Computed values

When Fe2HfSi (iron hafnium silicide) in No. 63 is calculated with r²SCAN, the mean Bader basin volume (Fe) is 14.0 Å³, the mean Bader basin volume (Hf) is 13.8 Å³ and the mean Bader basin volume (Si) is 14.7 Å³.
We ran r²SCAN on Hf2CoPt9 intermetallic in No. 123 and found that its mean Bader basin volume (Hf) is 11.2 Å³, its mean Bader basin volume (Co) is 10.2 Å³ and its mean Bader basin volume (Pt) is 17.2 Å³.
When AgMnO2 (silver manganese oxide) in No. 12 is calculated with r2SCAN+U, the mean Bader basin volume (Ag) is 18.6 Å³, the mean Bader basin volume (Mn) is 8.1 Å³ and the mean Bader basin volume (O) is 11.9 Å³.
When Li4SnSe4 (lithium tin selenide) in No. 62 is calculated with r²SCAN, the mean Bader basin volume (Li) is 4.0 Å³, the mean Bader basin volume (Sn) is 20.9 Å³ and the mean Bader basin volume (Se) is 42.5 Å³.
We ran r²SCAN on CePuH4 (cerium plutonium hydride) in No. 123 and found that its mean Bader basin volume (Ce) is 22.0 Å³, its mean Bader basin volume (Pu) is 23.6 Å³ and its mean Bader basin volume (H) is 8.7 Å³.
We ran r2SCAN+U on Sr3V2O6 in P-1 and found that its mean Bader basin volume (Sr) is 16.0 Å³, its mean Bader basin volume (V) is 8.5 Å³ and its mean Bader basin volume (O) is 13.5 Å³.
When Pd2AuTe3 in P-3m1 is calculated with r²SCAN, the mean Bader basin volume (Pd) is 18.5 Å³, the mean Bader basin volume (Au) is 24.1 Å³ and the mean Bader basin volume (Te) is 26.9 Å³.
When BaPdPt intermetallic in No. 74 is calculated with r²SCAN, the mean Bader basin volume (Ba) is 22.3 Å³, the mean Bader basin volume (Pd) is 19.5 Å³ and the mean Bader basin volume (Pt) is 22.3 Å³.
We ran r²SCAN on BaCu2Si2 (barium copper silicide) in No. 63 and found that its mean Bader basin volume (Ba) is 27.9 Å³, its mean Bader basin volume (Cu) is 15.4 Å³ and its mean Bader basin volume (Si) is 22.6 Å³.
We ran r2SCAN+rVV10 on Tl2BiP2S7 in No. 15 and found that its mean Bader basin volume (Tl) is 32.0 Å³, its mean Bader basin volume (Bi) is 21.2 Å³, its mean Bader basin volume (P) is 10.1 Å³ and its mean Bader basin volume (S) is 28.3 Å³.
We ran r2SCAN+rVV10 on C32H30S2 in P-1 and found that its mean Bader basin volume (C) is 10.9 Å³, its mean Bader basin volume (H) is 6.8 Å³ and its mean Bader basin volume (S) is 24.9 Å³.
When Cs2KAt3 in No. 164 is calculated with r2SCAN+rVV10, the mean Bader basin volume (Cs) is 42.8 Å³, the mean Bader basin volume (K) is 24.3 Å³ and the mean Bader basin volume (At) is 70.3 Å³.
When Sr2Bi2S5 (strontium bismuth sulfide) in No. 164 is calculated with r2SCAN+rVV10, the mean Bader basin volume (Sr) is 18.4 Å³, the mean Bader basin volume (Bi) is 23.1 Å³ and the mean Bader basin volume (S) is 31.4 Å³.
We ran r²SCAN on Zn4AsNI2 in No. 82 and found that its mean Bader basin volume (Zn) is 15.7 Å³, its mean Bader basin volume (As) is 27.8 Å³, its mean Bader basin volume (N) is 15.4 Å³ and its mean Bader basin volume (I) is 40.4 Å³.
When C4H18N2O9P2Zn in No. 2 is calculated with r2SCAN+rVV10, the mean Bader basin volume (N) is 10.7 Å³, the mean Bader basin volume (H) is 4.1 Å³, the mean Bader basin volume (Zn) is 10.9 Å³, the mean Bader basin volume (C) is 8.7 Å³, the mean Bader basin volume (P) is 2.8 Å³ and the mean Bader basin volume (O) is 17.2 Å³.
When La2LuSbO7 in Imma is calculated with r²SCAN, the mean Bader basin volume (La) is 18.3 Å³, the mean Bader basin volume (Lu) is 12.0 Å³, the mean Bader basin volume (Sb) is 9.2 Å³ and the mean Bader basin volume (O) is 14.3 Å³.
When CaCu intermetallic in No. 63 is calculated with r²SCAN, the mean Bader basin volume (Ca) is 16.3 Å³ and the mean Bader basin volume (Cu) is 30.9 Å³.
We ran r2SCAN+rVV10 on Cs10Po4S in No. 87 and found that its mean Bader basin volume (Cs) is 43.7 Å³, its mean Bader basin volume (Po) is 71.7 Å³ and its mean Bader basin volume (S) is 46.7 Å³.
We ran r²SCAN on CaFe2As2 (Ca122) in No. 139 and found that its mean Bader basin volume (Ca) is 14.4 Å³, its mean Bader basin volume (Fe) is 12.9 Å³ and its mean Bader basin volume (As) is 26.3 Å³.
We ran r2SCAN+rVV10 on C13H9AuCl3N in No. 2 and found that its mean Bader basin volume (N) is 11.6 Å³, its mean Bader basin volume (H) is 6.4 Å³, its mean Bader basin volume (Au) is 19.2 Å³, its mean Bader basin volume (C) is 10.6 Å³ and its mean Bader basin volume (Cl) is 30.5 Å³.
We ran r²SCAN on La2ZnO4 (lanthanum zinc oxide) in No. 12 and found that its mean Bader basin volume (La) is 18.8 Å³, its mean Bader basin volume (Zn) is 14.4 Å³ and its mean Bader basin volume (O) is 15.7 Å³.
We ran r²SCAN on Sc5BS4 in No. 87 and found that its mean Bader basin volume (Sc) is 10.6 Å³, its mean Bader basin volume (B) is 21.9 Å³ and its mean Bader basin volume (S) is 24.5 Å³.
When FeRh4CuAl2 in P4/mmm is calculated with r²SCAN, the mean Bader basin volume (Fe) is 9.8 Å³, the mean Bader basin volume (Rh) is 18.5 Å³, the mean Bader basin volume (Cu) is 10.5 Å³ and the mean Bader basin volume (Al) is 5.4 Å³.
When In5Se5Cl in No. 11 is calculated with r2SCAN+rVV10, the mean Bader basin volume (In) is 21.2 Å³, the mean Bader basin volume (Se) is 31.1 Å³ and the mean Bader basin volume (Cl) is 28.2 Å³.